{"compound": "diffusive transport of magnesium along the Cu(111)/TiN(111) coincidence interface (TiN terminated by Ti)", "system": "4:3 lattice match, 30° rotation, strains of -2.4% and -2.4% in TiN", "method": "DFT-r2SCAN", "remark": "this method missed its lab check; an idealized interface", "energy of Mg in the substitutional position above its ground-state configuration there [eV]": 0.00, "ΔE(Mg_Cu–V_Cu) vs. the lowest-energy Mg configuration there [eV]": 0.71}